DFT results

According to harmonic transition-state theory on RPBE//rev-vdW-DF2, H2O* dissociation into OH* + H* on the Mo(110) surface at an acac coverage of 2.3 nm⁻² (1.75 nm² cell, acac: acetylacetonate) (remark: the layer has a lower arrangement that the search missed; the barrier may be too high, as the path starts above the reactants' lowest state; any barrier to entering the layer is left out) has a log₁₀ of the reaction probability per gas-surface collision at 300 °C, without blocking by the layer of -7.5. At the GGA-PBEsol level, the band of the symmetric N-C stretch of CH3 bonded to N (4 modes per cell) at the reacting site after the step Hf(NMe2)4 → Hf(NMe2)3* + NMe2* on uncovered (0001) face of ruthenium (1.0 nm² cell) (remark: not checked against measurements; the product may have lower forms) shows an IR band intensity per simulation cell (electric field along the surface normal) of 39 km/mol. According to rev-vdW-DF2, solid C12H24B2O4 (SMILES CC1(C)OB(B2OC(C)(C)C(C)(C)O2)OC1(C)C) (molecular crystal, space group P21/c, 2 formula units per primitive cell, an ordered model of a disordered crystal) has a mean B–O bond distance of 1.377 Å, a mean B-B bond length of 1.702 Å, a shortest intermolecular O···H distance of 2.44 Å, a shortest intermolecular B···H distance of 2.94 Å and a shortest H···H contact between neighboring molecules of 2.27 Å. According to PBEsol on rescaled r2SCAN geometries, interstitial Cl in W [Pm-3n] (most stable site, Cl next to 5 W, Cl taken from HCl with release of H2) (remark: not checked against measurements) has a heat of solution without zero-point correction of 6.62 eV and a zero-point-corrected dissolution energy (zero-point term from r²SCAN) of 6.66 eV. At the r2SCAN+rVV10 level, a freestanding ZrO2 membrane with (011) faces and 10 cation layers, derived from the polar oIII polymorph (Pca2_1) (polar axis c, bare) (remark: not checked against measurements; it may have no barrier to the lower form; only metastable) shows an E_vac(P+ face) − E_vac(P− face) of -1.93 eV. According to rev-vdW-DF2, Ti(CH3)Cl3 on Al-terminated Al3Ti(110) with 17.1 preadsorbed Al atoms per nm² (1.4 nm² cell) has a net QTAIM charge on the adsorbate of -0.27 e, a ΔWF on adsorption of -0.08 eV and a top harmonic vibrational frequency of the adsorbed species of 3020 1/cm. At the r2SCAN meta-GGA level, (C, O)-codoped wurtzite Al0.75Sc0.25N (4.17% and 4.17% of anion sites, respectively) (stress-free, one quasi-random Al36Sc12C2N44O2 cell, lowest unconstrained path found for polarization reversal in 48 formula units) (remark: not checked against measurements) shows an activation barrier for ferroelectric switching of 61.9 meV per formula unit. At the RPBE on rescaled r2SCAN geometries level, the bound B–vacancy pair, with the vacancy on the N site, in Nb4N3 (niobium nitride) [I4/mmm, tetragonal] (the lowest of the inequivalent N sites, B next to 6 Nb, including the vacancy's formation, B taken from α-rhombohedral B, removed N referred to the pure element) (remark: not checked against measurements; a site further from the vacancy may bind it more) shows a heat of solution without zero-point correction of 1.00 eV. According to PBE0-D3(BJ)//ωB97X-D3(BJ), an intermediate local minimum on the potential energy surface of the gas-phase protolysis RhClF5 + HCl → RhCl2F4 + HF (quartet, whose only reacting bonds are the old Rh-F and the new H-F, off the path) (remark: not checked against measurements) has a H − H(separated reactants) at 298 K of -96.5 kJ mol⁻¹. According to r2SCAN meta-GGA, a Ga atom (bonded to 5 O; 2.97 Å from the defect) at interstitial H (charge -1; as a hydroxyl; nearest metals Ga at 2.4 Å, Ga at 2.4 Å, Ga at 2.5 Å, Ga at 3.0 Å and Ga at 3.2 Å) in Ga2O3 in the amorphous state (remark: such values missed their lab check; a learned potential made the glass; metals trap two of the electrons) has a ⁷¹Ga QCC (C_Q) of 23.5 MHz and a quadrupolar asymmetry of 0.50. According to DD-PBE0 on HSE06 geometries, substitutional vanadium on the Si site in 4H-silicon carbide (4H polytype, charge -1, spin 1, on the quasi-cubic site of Si, about C3v symmetry, nucleus: Si with 4 C at 1.85 to 1.91 Å, 3.14 Å from the atom with the most spin, mean of 3 alike) (remark: the isotropic part lacks core polarization) has a Si-29 contact hyperfine constant of -15.7 MHz and an anisotropic HF interaction constant b for ²⁹Si (defined by A∥ = a + 2b) of -0.85 MHz. At the HSE06 ΔSCF on r2SCAN geometries level, substitutional Sc on the Hf site adjacent to substitutional W on the Hf site in HZO [Pc, monoclinic] (polar orthorhombic phase, Hf and Zr in alternate (001) planes, charge +1, atom: Sc with 7 O at 2.05 to 2.38 Å, part of the defect) (remark: such values missed their lab check, which had only other elements) shows a Sc 2p core-level binding energy shift relative to substitutional Sc on the Hf site in charge state -1 of 0.39 eV.